First-principles data

With DFT (r2SCAN), we obtain for a vanadium-on-Ga substitution in beta-gallium oxide (ground-state configuration in each charge state) (remark: the supercell may bias an open shell's anisotropy; not checked against measurements) a slope of the defect formation energy versus biaxial strain in the (001) plane (tensile positive) for charge state 0 of -28 meV/% and a strain derivative of the defect formation energy under uniaxial tension along [100], charge state 0 of -2 meV/%. With hybrid DFT (HSE06), we obtain for the O_i–S_O pair in low quartz (silica) (ground-state configuration in each charge state) (remark: the supercell may bias an open shell's anisotropy; not checked against measurements) a strain derivative of the defect formation energy, dE_f/dε, for biaxial tension in the (001) plane, q = +1, EF at the VBM of -133 meV/%, a lowest slope of formation energy vs. tensile strain among defect orientations, uniaxial stress along [100], charge +1, Fermi level at the valence band maximum of -116 meV/% and a max. dE_f/dε over orientations (uniaxial stress ∥ [100], tensile ε > 0, q = +1, EF = E_VBM) of -31 meV/%. Calculations on Fe on Ge's site in rutile GeO2 (P42/mnm) (in its lowest form at each charge) with hybrid DFT (HSE06) (remark: the supercell may bias an open shell's anisotropy; not checked against measurements) yield a strain derivative of the defect formation energy, dE_f/dε, for biaxial tension in the (001) plane, q = +1, EF at the VBM of -1 meV/% and a ∂E_form/∂ε for [100] uniaxial loading with free lateral relaxation, tensile strain positive, charge +1, Fermi energy at the VBM of 0 meV/%.